First-principles data

Ca3 Mn3 N5 (P-1) by r2SCAN -> density 4.01 g/cc, formation energy with respect to competing phases 47 meV atom⁻¹, cohesive energy 4.49 eV atom⁻¹